Within MACE-MPA-0 (machine-learned potential), AgBSe2 (I-42d) (remark: doubtful: the cell is unstable against strain in DFT) is found to have a bulk modulus of 72 GPa.